Simulation summary

Within r²SCAN+rVV10, mercury tin bromide (Hg₂SnBr₈) [C2/m, No. 12] is found to have a mean Bader basin volume V_Bader of Hg of 26.4 Å³, a mean Bader basin volume V_Bader of Sn of 14.9 Å³ and a mean Bader basin volume V_Bader of Br of 36.3 Å³.
Within r²SCAN+rVV10, holmium platinum iodide (Ho₇PtI₁₂) [R3̄, No. 148] is found to have a mean Bader basin volume V_Bader of Ho of 17.7 Å³, a mean Bader basin volume V_Bader of Pt of 38.0 Å³ and a mean Bader basin volume V_Bader of I of 45.9 Å³.
calcium rhodium silicide (CaRhSi₂) [Cmcm, No. 63] was studied in DFT-r2SCAN, where its mean Bader basin volume V_Bader of Ca equals 13.2 Å³, its mean Bader basin volume V_Bader of Rh equals 22.6 Å³ and its mean Bader basin volume V_Bader of Si equals 18.4 Å³.
Within r²SCAN+rVV10, thallium mercury aluminum chloride (TlHgAlCl₄) [C2/m, No. 12] is found to have a mean Bader basin volume V_Bader of Tl of 31.7 Å³, a mean Bader basin volume V_Bader of Hg of 41.5 Å³, a mean Bader basin volume V_Bader of Al of 4.5 Å³ and a mean Bader basin volume V_Bader of Cl of 35.0 Å³.
Within DFT-r2SCAN, intermetallic MgPd₁₂Bi₃ [P4/mmm, No. 123] is found to have a mean Bader basin volume V_Bader of Mg of 5.6 Å³, a mean Bader basin volume V_Bader of Pd of 17.2 Å³ and a mean Bader basin volume V_Bader of Bi of 18.5 Å³.
Within DFT-r2SCAN, intermetallic V₁₄FeRu [P4/mmm, No. 123] is found to have a mean Bader basin volume V_Bader of V of 12.3 Å³, a mean Bader basin volume V_Bader of Fe of 15.9 Å³ and a mean Bader basin volume V_Bader of Ru of 19.8 Å³.
barium calcium aluminum oxide (BaCaAl₄O₈) [Imm2, No. 44] was studied in DFT-r2SCAN, where its mean Bader basin volume V_Bader of Ba equals 24.3 Å³, its mean Bader basin volume V_Bader of Ca equals 12.1 Å³, its mean Bader basin volume V_Bader of Al equals 3.5 Å³ and its mean Bader basin volume V_Bader of O equals 16.7 Å³.
intermetallic LaSc₄Ag₅ [P4/mmm, No. 123] was studied in DFT-r2SCAN, where its mean Bader basin volume V_Bader of La equals 24.6 Å³, its mean Bader basin volume V_Bader of Sc equals 12.2 Å³ and its mean Bader basin volume V_Bader of Ag equals 27.8 Å³.
Within DFT-r2SCAN, calcium scandium zirconium arsenide (Ca₃Sc₂ZrAs₆) [C2/m, No. 12] is found to have a mean Bader basin volume V_Bader of Ca of 13.8 Å³, a mean Bader basin volume V_Bader of Sc of 11.3 Å³, a mean Bader basin volume V_Bader of Zr of 14.5 Å³ and a mean Bader basin volume V_Bader of As of 33.5 Å³.
Br7 Cs1 Sb2 [P1̄, No. 2] was studied in r²SCAN+rVV10, where its mean Bader basin volume V_Bader of Cs equals 38.9 Å³, its mean Bader basin volume V_Bader of Sb equals 22.0 Å³ and its mean Bader basin volume V_Bader of Br equals 38.3 Å³.
barium copper tin antimonide (Ba₂Cu₄SnSb₃) [P4̄m2, No. 115] was studied in DFT-r2SCAN, where its mean Bader basin volume V_Bader of Ba equals 25.9 Å³, its mean Bader basin volume V_Bader of Cu equals 16.9 Å³, its mean Bader basin volume V_Bader of Sn equals 26.4 Å³ and its mean Bader basin volume V_Bader of Sb equals 29.9 Å³.
Within r²SCAN+rVV10, MnSb4Se7 [Cm] is found to have a mean Bader basin volume V_Bader of Mn of 12.6 Å³, a mean Bader basin volume V_Bader of Sb of 23.7 Å³ and a mean Bader basin volume V_Bader of Se of 30.8 Å³.
Within DFT-r2SCAN, manganese platinum gold antimonide (Mn₂PtAuSb₂) [R3m, No. 160] is found to have a mean Bader basin volume V_Bader of Mn of 13.6 Å³, a mean Bader basin volume V_Bader of Pt of 24.3 Å³, a mean Bader basin volume V_Bader of Au of 24.8 Å³ and a mean Bader basin volume V_Bader of Sb of 24.9 Å³.
Within DFT-r2SCAN, intermetallic ZrTaCr₄ [F4̄3m, No. 216] is found to have a mean Bader basin volume V_Bader of Zr of 13.2 Å³, a mean Bader basin volume V_Bader of Ta of 16.8 Å³ and a mean Bader basin volume V_Bader of Cr of 13.9 Å³.
Within DFT-r2SCAN, zirconium nickel hydride (Zr₄Ni₂H₉) [P1̄, No. 2] is found to have a mean Bader basin volume V_Bader of Zr of 13.2 Å³, a mean Bader basin volume V_Bader of Ni of 14.8 Å³ and a mean Bader basin volume V_Bader of H of 5.4 Å³.
Within DFT-r2SCAN, Au4SnSb2 [C2/c] is found to have a mean Bader basin volume V_Bader of Au of 22.0 Å³, a mean Bader basin volume V_Bader of Sn of 19.5 Å³ and a mean Bader basin volume V_Bader of Sb of 23.9 Å³.